[r2SCAN] ZrO₂:Ga (Pca2₁, 6.25% cation-site substitution, 1.56% of O sites vacant for charge balance), in-plane cell vectors of the polar phase's (111) plane scaled by +1% biaxial strain, own orientation of lowest energy, one special quasi-random Zr₃₀Ga₂O₆₃ cell (remark: not checked against measurements): shortest edge of the pseudocubic cell = 5.074 Å, middle edge of the pseudocubic cell = 5.099 Å, longest edge of the pseudocubic cell = 5.308 Å